Calculated properties

PBEsol at r2SCAN's lattice predicts that Al on Sn's site next to N on O's site in rutile SnO2 (P42/mnm) (charge +4, C1 symmetry, local vibrational mode: the 2nd highest of 6 found about its light atoms, an asymmetric O-N-O stretch) (remark: its lab check passed, but had no case like this; the defect has a further local mode, which wasn't calculated) has a harmonic vibrational frequency of 1158 cm⁻¹.